Within PBEsol, ordered Sn0.25Si0.25Ge0.5 in #122 ((001)-plane biaxial strain: -3%) (remark: doubtful: the gap is so narrow that the bands may be inverted) is found to have a hole mass (harmonic mean over directions) of 0.077 m_e.